Computed values

r²SCAN run on MoRh3Al2(110) slab in P4/mmm, No. 123, film thickness 8.1 Å finished: mean nearest-neighbour (NN) spacing = 2.524 Å, film thickness (nucleus to nucleus) = 6.401 Å, closest atom–atom distance = 2.460 Å
r²SCAN run on Ti4C2GeSn(11-20) slab in P-6m2, No. 187, film thickness 6.2 Å finished: mean nearest-neighbour (NN) spacing = 2.209 Å, film thickness (nucleus to nucleus) = 5.231 Å, closest atom–atom distance = 1.995 Å
HSE run on CaSn2S3 in I4/mmm, (110) surface, 11.4 Å film finished: mean nearest-neighbour (NN) spacing = 2.624 Å, film thickness (nucleus to nucleus) = 9.036 Å, closest atom–atom distance = 2.545 Å
GGA-PBEsol run on PtAl, (110) film, about 9 Å thick, with In for the outermost Al finished: mean nearest-neighbour (NN) spacing = 2.583 Å, thickness d from the bottommost to the topmost atom = 7.409 Å, substituent–host nearest-neighbor distance in the film = 2.724 Å
rVV10 run on HfVSe3Te in Cm, No. 8, 2D slab, 1-layer finished: mean nearest-neighbour (NN) spacing = 2.623 Å, thickness d from the bottommost to the topmost atom = 3.527 Å, lattice parameter a = 3.639 Å, b lattice parameter = 6.401 Å
GGA-PBEsol run on Ti4Mo3, (10-11) film, about 11 Å thick ({433} on the underlying cubic axes), with Hf for the outermost Ti finished: mean nearest-neighbour (NN) spacing = 2.632 Å, thickness d from the bottommost to the topmost atom = 10.81 Å, substituent–host nearest-neighbor distance in the film = 2.723 Å
r²SCAN run on MgRuIrSn in F-43m, (110) surface, 6.7 Å film finished: mean nearest-neighbour (NN) spacing = 2.661 Å, film thickness (nucleus to nucleus) = 4.670 Å, closest atom–atom distance = 2.582 Å
r²SCAN run on Sr2PtSn6(0001) slab in P-3m1, No. 164, film thickness 18.0 Å finished: mean nearest-neighbour (NN) spacing = 2.909 Å, film thickness (nucleus to nucleus) = 16.23 Å, closest atom–atom distance = 2.648 Å
HSE run on BeCdO2(110) slab in I-42d, No. 122, film thickness 8.2 Å finished: mean nearest-neighbour (NN) spacing = 1.733 Å, film thickness (nucleus to nucleus) = 7.029 Å, closest atom–atom distance = 1.530 Å
GGA-PBEsol run on ScZr8, (10-10) film, about 7 Å thick ({11-20} on the underlying hexagonal axes), with Hf for the outermost Zr finished: mean nearest-neighbour (NN) spacing = 2.910 Å, thickness d from the bottommost to the topmost atom = 4.910 Å, substituent–host nearest-neighbor distance in the film = 2.805 Å
GGA-PBEsol run on ZnSnF6(10-10) slab in R-3, No. 148, film thickness 6.0 Å finished: mean nearest-neighbour (NN) spacing = 1.919 Å, film thickness (nucleus to nucleus) = 6.567 Å, closest atom–atom distance = 1.758 Å
r²SCAN run on AgCuAl2Se4 in I-42m, (100) surface, 5.6 Å film finished: mean nearest-neighbour (NN) spacing = 2.317 Å, film thickness (nucleus to nucleus) = 6.189 Å, closest atom–atom distance = 2.208 Å